In$_3$Ga$_4$AlP$_8$ in No. 6 by DFT (LDA) (remark: doubtful: it includes the strain energy of another functional's geometry) -> heat of formation -0.32 eV atom⁻¹
Nb$_6$FeRh in No. 200 by PET-OMat-S (machine-learned potential) -> heat of formation -0.14 eV atom⁻¹